Calculated properties

rVV10 predicts that Fe6Co3Pt2Ni [P4mm] has an electronic density of states near the Fermi level (within about 0.4 eV) of 0.949 states/eV per atom, a spin polarisation in the vicinity of the Fermi level of -48.82 % and a maximum site-projected spin moment of 2.790 μ_B.